compound	space group	method	remark	result
lanthanum palladium arsenide (LaPdAs)	P6_3/mmc	r2SCAN+SOC	The undoped crystal's own electrons and holes change the coefficient by 10 μV/K or more up to 10²⁰ per cm³ at 300 K, up to 10²⁰ at 600 K and up to 10²⁰ at 900 K, and the second set's often at heavier doping and lower temperature too. Those values, of which some even have their sign reversed, hang on the overlap, and on giving electrons and holes the same relaxation time. r2SCAN can close a real gap. HSE06 gives these bands no gap	S (undoped, 900 K) 7 μV K⁻¹
zirconium triselenide	Cmcm	r2SCAN+SOC	The undoped crystal's own electrons and holes change the coefficient by 10 μV/K or more up to 10¹⁹ per cm³ at 600 K and up to 10²⁰ at 900 K, and the second set's often at heavier doping and lower temperature too. Those values, of which some even have their sign reversed, hang on the gap, and on giving electrons and holes the same relaxation time. r2SCAN usually makes a gap too narrow	Sb (undoped, 900 K) 45 μV K⁻¹
ZrGeTe4	Cmc2_1	HSE06+SOC	-	S (undoped, 300 K) -33 μV K⁻¹
γ-indium(III) selenide	-	r2SCAN+SOC	-	Sc (undoped, 900 K) -770 μV K⁻¹
BiAsS3	Pnma	HSE06+SOC	-	S (undoped, 600 K) -597 μV K⁻¹
MgBeSn2As4	I-4	HSE06+SOC	-	Sc (undoped, 600 K) -178 μV K⁻¹
ZrCuSiP	P4/nmm	r2SCAN+SOC	The undoped crystal's own electrons and holes change the coefficient by 10 μV/K or more up to 10²¹ per cm³ at 300 K, up to 10²¹ at 600 K and up to 10²¹ at 900 K, and the second set's often at heavier doping and lower temperature too. Those values, of which some even have their sign reversed, hang on the overlap, and on giving electrons and holes the same relaxation time. r2SCAN can close a real gap. HSE06 gives these bands no gap	intrinsic a-axis thermopower at 300 K -7 μV K⁻¹; Sc (undoped, 300 K) -3 μV K⁻¹
Bi3AsS6	P2_1/m	r2SCAN+SOC	The undoped crystal's own electrons and holes change the coefficient by 10 μV/K or more up to 10¹⁸ per cm³ at 600 K and up to 10²⁰ at 900 K, and the second set's often at heavier doping and lower temperature too. Those values, of which some even have their sign reversed, hang on the gap, and on giving electrons and holes the same relaxation time. r2SCAN usually makes a gap too narrow. HSE06 gives these bands a gap of 0.95 eV	S (undoped, 300 K) -658 μV K⁻¹